HSE06-D3(BJ)//r2SCAN+rVV10 with a ωB97M-V cluster correction gives the etch step (*O)3SiBr + HF(g) + H2O(g) → (*O)3SiF + HBr(g) + H2O(g) (HF replacing Br, with H2O as the proton's relay) on OH-terminated SiO2(101) (α-cristobalite, single silanols, 4.9 OH nm⁻²) (in-plane cell area of 1.63 nm²) (remark: r2SCAN+rVV10 missed its lab check on barriers; a higher saddle may lie on the way; a lower path may exist; the saddle covers only part of the step) an activation energy from the adsorbed state of 1.35 eV, a TS energy relative to isolated reactants of 0.10 eV and an Ea,rev (from an intermediate) of 1.37 eV.